DFT-r2SCAN predicts that Sr₂SnZrS₂O₄ (space group I4/m) (remark: doubtful: it includes the strain energy of another functional's geometry) has a formation enthalpy of -2.46 eV/atom.
DFT-r2SCAN predicts that Si₃Ge₂Sn (space group P3m1) (remark: doubtful: it includes the strain energy of another functional's geometry) has a formation enthalpy of 0.10 eV/atom.